Calculated properties

| compound | symmetry | case | method | density of states within about 0.2 eV of the Fermi level [states/eV per atom] | energy relative to the unstrained cell [meV/atom] | mean in-plane stress, positive in tension [GPa] |
|---|---|---|---|---|---|---|
| La3Mg4Lu | P4/mmm | ε_biax = +1.5% in the (001) plane | HSE06 hybrid DFT | 0.981 | 1.956 | 0.589 |